Within HSE06, a pair made of a missing O atom and a Cl atom occupying an O lattice site in monoclinic ZrO2 (charge -2, spin 1/2, on the O site with 4 Zr at a mean 2.21 Å and the O site with 3 Zr at a mean 2.09 Å, about C1 symmetry, nucleus: Zr with 5 O at 2.13 to 2.45 Å and 1 Cl at 2.41 Å, 3.19 Å from the atom with the most spin) (remark: hardly checked against measurements for such a metal; the orbital term is left out, and may be large; the isotropic part lacks core polarization) is found to have a Zr-91 spin-dipolar hyperfine constant A_dip (A∥ = A_iso + 2A_dip) of 5.74 MHz.